Computed values

Within transition-state theory with Eckart tunneling on PW6B95-D3(BJ)//ωB97X-D3(BJ) (ωB97X-V for some structures), the gas-phase protolysis MoHCp(CO)3 + CH3OH → MoH(CH3O)(CO)3 + CpH (remark: the same calculation in ωB97M-V missed its lab check on rates) is found to have a log10(k∞/cm³ molecule⁻¹ s⁻¹) at 100 °C of -35.9, a log10(k∞/cm³ molecule⁻¹ s⁻¹) at 200 °C of -31.3, a log10(k∞/cm³ molecule⁻¹ s⁻¹) at 300 °C of -28.3 and a log10(k∞/cm³ molecule⁻¹ s⁻¹) at 400 °C of -26.1.
Within transition-state theory with Eckart tunneling on PBE0-D3(BJ)//ωB97X-D3(BJ), the gas-phase ligand exchange NbH3Cp2 + AlH3 → NbH4Cp + AlH2Cp (remark: not checked against measurements; in ωB97M-V at 300 °C it's limited by the products' separation, so only an upper bound) is found to have a log10(k∞/cm³ molecule⁻¹ s⁻¹) at 100 °C of -36.9, a log10(k∞/cm³ molecule⁻¹ s⁻¹) at 200 °C of -30.3, a log10(k∞/cm³ molecule⁻¹ s⁻¹) at 300 °C of -25.9 and a log10(k∞/cm³ molecule⁻¹ s⁻¹) at 400 °C of -22.9.
Within transition-state theory with Eckart tunneling on ωB97M-V//ωB97X-D3(BJ), the gas-phase oxidative addition Ir(EtCp)(CO) + CH3OH → IrH(CH3O)(EtCp)(CO) (remark: this method missed its lab check on rates; needs a change of spin, so may be far slower; overstated, as the saddle lies below the reactants; may be far slower at low pressure; a path in another spin may be far faster; strong spin-orbit coupling is left out) is found to have a log₁₀ k∞ at 100 °C (singlet PES, k∞ in cm³ molec⁻¹ s⁻¹) of -10.9, a log₁₀ k∞ at 200 °C (singlet PES, k∞ in cm³ molec⁻¹ s⁻¹) of -11.9, a log₁₀ k∞ at 300 °C (singlet PES, k∞ in cm³ molec⁻¹ s⁻¹) of -12.5 and a log₁₀ k∞ at 400 °C (singlet PES, k∞ in cm³ molec⁻¹ s⁻¹) of -12.9.
Within transition-state theory with Eckart tunneling on CCSD(T)//ωB97X-D3(BJ), gas-phase silyl group transfer between RuCl4 and SiH2Cl2 producing Ru(SiHCl2)Cl3 and HCl (remark: not checked against measurements; a ground state's spin is unsure; part of the path wasn't followed, so the barrier may be higher; needs a change of spin, so may be far slower; a path in another spin may be far faster; its basis overbinds saddles with such heavy atoms, so the barrier is probably too low) is found to have a log₁₀ k∞ at 100 °C (singlet PES, k∞ in cm³ molec⁻¹ s⁻¹) of -23.4, a log₁₀ k∞ at 200 °C (singlet PES, k∞ in cm³ molec⁻¹ s⁻¹) of -21.5, a log₁₀ k∞ at 300 °C (singlet PES, k∞ in cm³ molec⁻¹ s⁻¹) of -20.2 and a log₁₀ k∞ at 400 °C (singlet PES, k∞ in cm³ molec⁻¹ s⁻¹) of -19.2.
Within transition-state theory with Eckart tunneling on PBE0-D3(BJ)//ωB97X-D3(BJ), the protonolysis reaction Rh(OH)2Cl(g) + H2O(g) → Rh(OH)3(g) + HCl(g) (remark: the same calculation in ωB97M-V missed its lab check on rates) is found to have a log10(k∞/cm³ molecule⁻¹ s⁻¹) at 100 °C of -21.1, a log10(k∞/cm³ molecule⁻¹ s⁻¹) at 200 °C of -19.4, a log10(k∞/cm³ molecule⁻¹ s⁻¹) at 300 °C of -18.3 and a log10(k∞/cm³ molecule⁻¹ s⁻¹) at 400 °C of -17.5.
the gas-phase protolysis Pt(MeCp)(CH3)3 + CH3SH → Pt(CH3S)(MeCp)(CH3)2 + CH4 was studied in transition-state theory with Eckart tunneling on r2SCAN-D4//ωB97X-D3(BJ) (remark: the same calculation in ωB97M-V missed its lab check on rates), where its log10(k∞/cm³ molecule⁻¹ s⁻¹) at 100 °C equals -29.1, its log10(k∞/cm³ molecule⁻¹ s⁻¹) at 200 °C equals -26.2, its log10(k∞/cm³ molecule⁻¹ s⁻¹) at 300 °C equals -24.2 and its log10(k∞/cm³ molecule⁻¹ s⁻¹) at 400 °C equals -22.7.
Within transition-state theory with Eckart tunneling on PBE0-D3(BJ)//ωB97X-D3(BJ), the protonolysis reaction SiBr4(g) + (CH3)3CNH2(g) → SiBr3NHC(CH3)3(g) + HBr(g) (remark: the same calculation in ωB97M-V missed its lab check on rates) is found to have a log10(k∞/cm³ molecule⁻¹ s⁻¹) at 100 °C of -20.0, a log10(k∞/cm³ molecule⁻¹ s⁻¹) at 200 °C of -19.1, a log10(k∞/cm³ molecule⁻¹ s⁻¹) at 300 °C of -18.4 and a log10(k∞/cm³ molecule⁻¹ s⁻¹) at 400 °C of -18.0.
Within transition-state theory with Eckart tunneling on ωB97M-V//ωB97X-D3(BJ), the gas-phase ligand exchange GeH2Cl2 + AlH3 → GeH3Cl + AlH2Cl (remark: not checked against measurements; overstated, as the saddle lies below the reactants) is found to have a log10(k∞/cm³ molecule⁻¹ s⁻¹) at 100 °C of -12.4, a log10(k∞/cm³ molecule⁻¹ s⁻¹) at 200 °C of -12.6, a log10(k∞/cm³ molecule⁻¹ s⁻¹) at 300 °C of -12.7 and a log10(k∞/cm³ molecule⁻¹ s⁻¹) at 400 °C of -12.7.